Calculated properties

* gas-phase reaction Hf(MeCp)2Me(OMe) + HF → Hf(MeCp)MeF(OMe) + MeCpH: ωB97M-V//PBE0-D3(BJ) (remark: not checked against measurements) ΔH_rxn at 298 K -41.6 kJ mol⁻¹, Gibbs free energy of reaction at 298 K and 1 bar -62 kJ mol⁻¹, Gibbs free energy of reaction at 500 K and 1 bar -76 kJ mol⁻¹, Gibbs free energy of reaction at 700 K and 1 bar -89 kJ mol⁻¹